Simulation summary

Q: What does rev-vdW-DF2//r2SCAN+rVV10 give for the reaction Al(C2H5)2* + F* + C2H6(g) → Al(C2H5)3* + HF(g) at a top Al atom (originally bonded to 5 F) on alpha-AlF3 (01-12), 5-fold coordinated site (surface unit cell of 1.92 nm²) (remark: not checked against measurements; a state may be metastable)?
A: The reaction energy ΔE for taking up the ligand is 2.38 eV.

Q: What does DFT-HSE06 give for As at the Al position in alpha-alumina [R-3c] (minimum-energy configuration at every charge state) (remark: the supercell may bias an open shell's anisotropy; not checked against measurements)?
A: The ε(0/-1) − E_VBM at ΔV/V = -1.5% (hydrostatic) is 6.162 eV, the ε(0/-1) − E_VBM at ΔV/V = +1.5% (hydrostatic) is 5.994 eV, the (0/-1) charge transition level above the VBM at -2% biaxial strain in the (001) plane is 6.295 eV, the (0/-1) charge transition level above the VBM at +2% biaxial strain in the (001) plane is 5.685 eV, the CTL (0/-1) referenced to the valence band edge at -1% strain, uniaxial loading along [100] is 6.111 eV and the CTL (0/-1) referenced to the valence band edge at +1% strain, uniaxial loading along [100] is 6.006 eV.

Task: estimate the rev-vdW-DF2 result for an adatom of Cu on free-standing monolayer 1T-HfS2.
Answer: favoured charge state q for E_F in the middle of the gap 1 e

Q: What does CCSD(T)//ωB97X-D3(BJ) give for the metathesis reaction SiHCl3 + Al(CH3)3 → SiCl3CH3 + AlH(CH3)2 in the gas phase (remark: not checked against measurements)?
A: The enthalpy of activation at 298 K (singlet pathway, from separated reactants) is 82.9 kJ/mol.

Q: What does optB88-vdW//rev-vdW-DF2 give for CH3C(CH2)NC(ads) → CH3C(CH)NC(ads) + H(ads) on NiSi(111) with mixed Ni/Si termination (remark: the same calculation in rev-vdW-DF2 missed its lab check; the surface itself rearranges; the barrier may be far too high, as the path may not begin at the reactant's lowest pose)?
A: The activation energy from the adsorbed reactant is 1.48 eV.

Q: What does PBE0-D3(BJ)//ωB97X-D3(BJ) give for the gas-phase dissociation AlMe(NMe3) → Al(NMe3) + CH3 (remark: not checked against measurements)?
A: The BDE at 0 K is 2.81 eV.

Q: What does ωB97M-V/SMD//B3LYP-D4 with no outer waters give for the uncharged aqueous species [Sn(C3H2O4)(OH)2(H2O)2] (octahedral, singlet, ligand bound by 2 carboxyl O; ligand, in any protonation state: malonate)?
A: The Sn–O(carboxyl) Wiberg bond index is 0.46, the lowest Sn–OH Wiberg bond index is 0.64, the largest Sn–hydroxide Wiberg bond order is 0.66 and the Wiberg bond order between Sn and coordinated water is 0.31.

Task: estimate the RPBE//r2SCAN+rVV10 result for the reaction I* + H* → HI(g) (recombinative desorption) at two bonded surface atoms (Si-I and Si-H) on otherwise H-passivated Si(110) surface (surface cell area 1.25 nm²) (remark: r2SCAN+rVV10 missed its lab check on barriers).
Answer: forward reaction barrier, E_a,fwd 2.60 eV

Q: What does HSE06 on r2SCAN geometries give for an O atom (bonded to 3 Ga at 1.85 to 2.01 Å) (the higher in coupling of 2 such) in amorphous Ga2O3 (defect-free, melt-quenched sample 2) (remark: such values missed their lab check; a learned potential made the glass)?
A: The ¹⁷O QCC (C_Q) is 4.99 MHz.

Q: What does rev-vdW-DF2//r2SCAN+rVV10 give for the reaction OH(surface) + 1/2 Br2(g) → Br(surface) + 1/2 O2(g) + 1/2 H2(g) on OH/H2O-terminated GaN(0001) (3:1, one ligand on every top Ga) after OH-to-Br exchange at 5.7 sites/nm² (surface unit cell of 1.05 nm²) (remark: not checked against measurements; a rebuilt layer, which a real surface needn't reach; the polar slab has an unscreened field; the starting surface has a lower form)?
A: The mean differential reaction energy over the range from zero to this coverage is 1.50 eV.

Q: What does harmonic transition-state theory on optB88-vdW//rev-vdW-DF2 give for cleavage of SiCl3CH3* into CH3* and SiCl3* on MnP-type RhSi(011) terminated by Si (axis convention b < a < c) (remark: the same calculation in rev-vdW-DF2 missed its lab check on barriers; a structure isn't fully relaxed)?
A: The 200 °C forward rate constant, log10(k/s⁻¹) is -6.4, the 300 °C forward rate constant, log10(k/s⁻¹) is -3.0, the 400 °C forward rate constant, log10(k/s⁻¹) is -0.6, the log10 of the backward rate constant in site⁻¹ s⁻¹ at 300 °C and unit coverages is -10.5 and the log10 of the reaction probability per gas-surface collision at 300 °C is -14.3.

Task: estimate the rev-vdW-DF2 result for a 4-layer stack of InSe in AbbA CaaC BccB CbbC stacking (sites lettered from the bottom, anions in capitals) (remark: not checked against measurements).
Answer: interlayer distance between the facing atomic planes of layers 1 and 2 from the bottom 3.010 Å, interlayer distance between the facing atomic planes of layers 2 and 3 from the bottom 3.006 Å and interlayer distance between the facing atomic planes of layers 3 and 4 from the bottom 3.083 Å

Q: What does ωB97M-V/SMD//B3LYP-D4 with no outer waters give for aqueous [Pd(NO3)(OH)(H2O)2] (square planar, singlet, ligand bound by 1 O; ligand, in any protonation state: nitrate)?
A: The ε_HOMO is -9.746 eV, the LUMO level (possibly a diffuse orbital) is -0.145 eV, the solvation energy from a continuum solvent model is -116.6 kJ/mol and the electric dipole moment is 11.91 D.

Task: estimate the DFT-r2SCAN result for a Ga atom (bonded to 4 O; 2.25 Å from the defect) at interstitial H (charge -1; as a hydroxyl; nearest metals Ga at 2.2 Å, In at 2.5 Å, Zn at 2.6 Å, Ga at 2.7 Å and Ga at 2.8 Å) in amorphous InGaZnO4 cooled from the melt at 3 K/ps (remark: such values missed their lab check; a learned potential made the glass; it may ionize in a larger cell; metals trap two of the electrons, and in HSE06 such forms are almost never as stable as charge +1; includes a lasting rearrangement of the glass).
Answer: ⁷¹Ga quadrupole coupling constant (C_Q) 9.2 MHz and EFG asymmetry parameter η 0.17

Q: What does r2SCAN + a wind-force scattering model give for the migration of a substitutional Ga impurity atom into a neighboring V_Ru in ruthenium [P63/mmc] (jump vector (0.33, 0.67, 0.5) in fractional coordinates, jump length 2.64 Å) (remark: this method missed its lab check; its sign is often wrong in transition metals)?
A: The K (= Z*_w·ρ, j ∥ jump direction, negative along the electron flow) is 68 uOhm cm, the wind effective valence multiplied by resistivity, K, for current flow parallel to c (negative sign for a wind force along the electron flow) is 79 uOhm cm and the electron-wind parameter K, effective wind charge number multiplied by resistivity, current in the basal plane perpendicular to c (negative sign: push along the electron flow) is 47 uOhm cm.

Task: estimate the DFT-HSE06 result for an O vacancy near the interface of amorphous ZrO2 on amorphous Al2O3 (5.6 Å into the amorphous ZrO2 from interface 2, at a site bonded to 3 Zr) (remark: one site in one model; a nearby site is lower; a lower state of another sort isn't counted; the defect moves or rebonds away from this site; includes a wider rearrangement of the stack; not converged with the cell's size; a lower structure may be missing; this method missed its lab check).
Answer: ε(+2/+1) − E_VBM, a-ZrO2 3.11 eV, energy from the +2/+1 transition level up to the amorphous ZrO2 CBM 1.96 eV, ε(+2/+1) − E_VBM, a-Al2O3 2.74 eV and energy from the +2/+1 transition level up to the amorphous Al2O3 CBM 2.70 eV